We ran PBEsol ΔSCF on r2SCAN+rVV10 geometries on a C atom (in C12H33HfN4; bonded to 3 H and C; one of 4 alike) of reacted Hf(NEtMe)4 (turned into C12H33HfN4 (with H from the slab, on Hf and O)) on hydroxylated monoclinic HfO2(-111), with 2.3 terminal OH, 2.3 bridging OH and 2.3 H2O per nm² (coverage 0.76 per nm²) (remark: not checked against measurements; other products may be lower) and found that its C 1s XPS chemical shift with respect to C bonded to 3 H and one C in gaseous tetrakis(ethylmethylamido)hafnium is -0.38 eV.